First-principles data

tetragonal Rb2SrSb2O7 in I4/mmm by r2SCAN → electronic permittivity 3.69, lowest optical vibration at Γ 77 cm⁻¹, highest vibration at Γ, with the longitudinal shift 762 cm⁻¹
ScCl3 in R-3 by r2SCAN → electronic permittivity 3.06, lowest optical vibration 80 cm⁻¹, highest vibration at Γ, with the longitudinal shift 391 cm⁻¹, largest principal refractive index 1.80, largest principal Born charge of Sc 3.90 e
Ca2AcAsO6 in R3 by PBEsol → electronic permittivity 4.23, lowest optical vibration at Γ 106 cm⁻¹, highest vibration at Γ, with the longitudinal shift 710 cm⁻¹, mean frequency of the polar vibrations 171 cm⁻¹
tetragonal RbCdVSe4 in I-4 by r2SCAN → electronic permittivity 5.99
hexagonal Li4(BH4)Cl3 in P63cm by r2SCAN → electronic permittivity 2.42, lowest optical vibration at Γ 23 cm⁻¹, highest vibration at Γ, with the longitudinal shift 2493 cm⁻¹
rhombohedral BiGaO3 in R3c by r2SCAN → electronic permittivity 5.52, lowest optical vibration at Γ 81 cm⁻¹, highest vibration at Γ, with the longitudinal shift 690 cm⁻¹
hexagonal CsV3O6(TeO3)2 in P63 by r2SCAN → electronic permittivity 4.58, lowest optical vibration 51 cm⁻¹, highest vibration at Γ, with the longitudinal shift 965 cm⁻¹, largest principal refractive index 2.20, largest principal Born charge of V 7.57 e
monoclinic Na2MgGeO4 in Pc by r2SCAN → electronic permittivity 2.59, lowest optical vibration 110 cm⁻¹, highest vibration at Γ, with the longitudinal shift 816 cm⁻¹, polar coupling factor 1/ε∞ − 1/ε0 0.200